DFT results

crystal; symmetry; system; method; remark; result
monoclinic HfO2; P21/c; Sc on Hf's site next to Ta on Hf's site, charge -1, spin 1/2, about C1 symmetry; DD-PBE0 on HSE06 geometries; -; "net spin on all the Hf atoms 0.07 electrons; net spin on all the O atoms 0.25 electrons; net spin on all the Sc atoms 0.00 electrons; net spin on all the Ta atoms 0.67 electrons"
ordered Hf0.5Zr0.5O2; Pc; nearest-neighbor v(O)–Mg(Hf) pair, polar orthorhombic phase, Hf and Zr in alternate (001) planes, charge +1, spin 1/2, on the O site with 2 Hf and 1 Zr at a mean 2.11 Å, about C1 symmetry; PBEsol on HSE06 geometries; this charge is never the stable one; "net spin on all the Hf atoms -0.01 electrons; net spin on all the Mg atoms 0.00 electrons; net spin on all the O atoms 1.03 electrons; net spin on all the Zr atoms -0.02 electrons"